Calculated properties

| compound | space group | functional | result |
|---|---|---|---|
| In2MnPbBr6 | P2_1/c | r²SCAN+U+rVV10 | Vzz(In) 1.47 ×10²¹ V/m²; In-site field-gradient asymmetry parameter 0.97; In quadrupolar coupling constant CQ (absolute value) 27.4 MHz; highest zero-field quadrupole resonance frequency of the In nuclei 4.21 MHz |
| PaPuGe2O8 | I-4m2 | DFT (r2SCAN) | shortest Ge–O bond length 1.75 Å; shortest Pa–O bond length 2.27 Å; shortest Pu–O bond length 2.33 Å |